Task: estimate the DFT (PBE) result for Ag$_6$TeSe$_5$ [#156] (-1.5% biaxial strain in the (0001) plane).
Answer: density of states N(E) averaged over approximately E$_F$ ± 0.4 eV 0.349 states/eV per atom, strain energy 2.952 meV atom⁻¹ and direction-averaged in-plane stress σ$_{ip}$ (positive for tension) -1.078 GPa

Q: What does DFT (PBEsol) give for Co3Al2GeO8 [Imm2] (-2.25% uniaxial strain along [100]) (remark: doubtful)?
A: The density of states N(E) averaged over approximately E$_F$ ± 0.4 eV is 0.422 states/eV per atom and the near-E$_F$ spin polarization is -0.17 %.

Task: estimate the MACE-MPA-0 (machine-learned potential) result for MnFe$_2$PtGe$_2$ [#156].
Answer: cell volume per atom 13.6 Å³/atom

Q: What does rev-vdW-DF2 give for W$_2$O$_3$S$_3$ [#35] (at 4 GPa)?
A: The calculated electronic band gap is 0.00 eV.

Task: estimate the DFT (PBEsol) result for W$_2$Co$_2$CuAl$_3$ [#47] (at 8 GPa).
Answer: cell volume per atom 12.6 Å³/atom

Q: What does EAM (force field) give for TiW [#65]?
A: The cell volume per atom is 16.8 Å³/atom.

Task: estimate the DFT (PBE) result for manganese selenogallate (MnGa$_2$Se$_4$) [#121] (-0.8% biaxial strain in the (001) plane).
Answer: net magnetization 0.00 μ_B/atom

Task: estimate the r2SCAN meta-GGA result for SnSi$_5$ [#156] (on the lattice of GeSi5).
Answer: calculated electronic band gap 0.00 eV